Computed values

formula	space group	system	functional	result
A15 V3Pt	Pm-3n	+2.4% biaxial strain in the (001) plane, other dimensions held	r²SCAN	mean distance to the nearest neighbour 2.485 Å; shortest distance from V to its first shell of neighbours 2.392 Å; longest distance from V to its first shell of neighbours 2.992 Å
monoclinic GeSiN2O	#9	cell parameters taken from TiSiN2O	r²SCAN	mean distance to the nearest neighbour 1.723 Å; mean distance from the Ge site to its 4 nearest neighbours 1.847 Å
SnTi2CGe2	I-4m2	on the lattice of SnSi2CGe2	GGA-PBEsol	mean distance to the nearest neighbour 2.245 Å; mean distance from the Ti site to its 2 nearest neighbours 1.977 Å
orthorhombic In4GaAsSb4	#44	(001) in-plane biaxial strain of +2.4%, no out-of-plane cell relaxation	r²SCAN	mean distance to the nearest neighbour 2.786 Å; shortest distance from Sb to its first shell of neighbours 2.742 Å; longest distance from Sb to its first shell of neighbours 2.862 Å
hexagonal Zr4AsC2S	#187	cell parameters taken from Zr4AsN2S	r²SCAN	mean distance to the nearest neighbour 2.412 Å; mean distance from the C site to its 6 nearest neighbours 2.326 Å
tetragonal GaAl4N2As3	#119	cell parameters taken from GaAl4N2P3	r²SCAN	mean distance to the nearest neighbour 2.113 Å; mean distance from the As site to its 4 nearest neighbours 2.332 Å
Ba2AuN	R3m	-	HSE	mean distance to the nearest neighbour 2.934 Å; lattice constant a 4.047 Å; lattice constant c 24.06 Å; mean distance from the Ba site to its 3 nearest neighbours 2.765 Å
orthorhombic HfGa5	#65	cell parameters taken from HfAl5	r²SCAN	mean distance to the nearest neighbour 2.813 Å; mean distance from the Ga site to its 12 nearest neighbours 2.870 Å
tetragonal Ti8NbVCo2	#139	(001) in-plane biaxial strain of +3%, no out-of-plane cell relaxation	GGA-PBEsol	mean distance to the nearest neighbour 2.679 Å; shortest distance from Co to its first shell of neighbours 2.623 Å; longest distance from Co to its first shell of neighbours 2.643 Å
trigonal Zr2SSeTe2	#156	cell parameters taken from Mo2SSeTe2	r2SCAN+D3(BJ)	mean distance to the nearest neighbour 2.718 Å; mean distance from the Zr site to its 6 nearest neighbours 2.729 Å
Ba4SSe3	R-3m	on the lattice of Pb4SSe3	GGA-PBEsol	mean distance to the nearest neighbour 3.016 Å; mean distance from the Ba site to its 6 nearest neighbours 3.026 Å
orthorhombic FrAg4Br5	#71	cell parameters taken from FrK4Br5	GGA-PBEsol	mean distance to the nearest neighbour 2.733 Å; mean distance from the Ag site to its 6 nearest neighbours 3.200 Å
rhombohedral InSb3Se4Te2	#160	cell parameters taken from BiSb3Se4Te2	r2SCAN+rVV10	mean distance to the nearest neighbour 2.858 Å; mean distance from the In site to its 6 nearest neighbours 2.914 Å
FeB	P-6m2	+2.25% biaxial strain in the (11-20) plane, other dimensions held	r²SCAN	mean distance to the nearest neighbour 2.053 Å; shortest distance from Fe to its first shell of neighbours 2.053 Å; longest distance from Fe to its first shell of neighbours 2.063 Å
Sc2TiC2	C2/c	on the lattice of Sc2VC2	r²SCAN	mean distance to the nearest neighbour 2.147 Å; mean distance from the Ti site to its 4 nearest neighbours 2.082 Å
rhombohedral SrTiF6	#166	(0001) in-plane biaxial strain of -2.25%, no out-of-plane cell relaxation	r²SCAN	mean distance to the nearest neighbour 1.948 Å; shortest distance from Ti to its first shell of neighbours 1.859 Å; longest distance from Ti to its first shell of neighbours 1.859 Å
rhombohedral CsAuF6	#166	(0001) in-plane biaxial strain of +1%, no out-of-plane cell relaxation	HSE	mean distance to the nearest neighbour 2.065 Å; shortest distance from Au to its first shell of neighbours 1.896 Å; longest distance from Au to its first shell of neighbours 1.896 Å
cubic InCdF3	#221	cell parameters taken from InZnF3	HSE	mean distance to the nearest neighbour 2.251 Å; mean distance from the Cd site to its 6 nearest neighbours 2.079 Å
tetragonal ordered AgBr0.2I0.8	#139	(110) in-plane biaxial strain of +2%, no out-of-plane cell relaxation	r²SCAN	mean distance to the nearest neighbour 2.978 Å; shortest distance from Br to its first shell of neighbours 2.913 Å; longest distance from Br to its first shell of neighbours 3.102 Å
CaWO4	P2/c	+1.6% biaxial strain in the (100) plane, other dimensions held	r²SCAN	mean distance to the nearest neighbour 1.915 Å; shortest distance from O to its first shell of neighbours 1.780 Å; longest distance from O to its first shell of neighbours 2.386 Å
1T-HfS2	#164	under +1.2% shear between [1-100] and [11-20]	r2SCAN+D3(BJ)	mean distance to the nearest neighbour 2.529 Å; shortest distance from Hf to its first shell of neighbours 2.529 Å; longest distance from Hf to its first shell of neighbours 2.539 Å
WMoPt2	P4/mmm	on the lattice of WMoRh2	r²SCAN	mean distance to the nearest neighbour 2.731 Å; mean distance from the Pt site to its 12 nearest neighbours 2.741 Å
Cu2O	Pn-3m	+3% biaxial strain in the (111) plane, other dimensions held	r²SCAN	mean distance to the nearest neighbour 1.879 Å; shortest distance from Cu to its first shell of neighbours 1.875 Å; longest distance from Cu to its first shell of neighbours 1.883 Å
rhombohedral In2GeS	#166	cell parameters taken from In2SiS	r²SCAN	mean distance to the nearest neighbour 2.789 Å; mean distance from the Ge site to its 6 nearest neighbours 2.782 Å